First-principles data

gaseous V(SMe)4⁻ (triplet, anion of: tetrakis(methanethiolato)vanadium) was studied in ωB97M-V//ωB97X-D3(BJ) (remark: the singlet is spin-contaminated, so the true gap is probably about twice this), where its triplet-to-singlet electronic energy change equals 0.43 eV.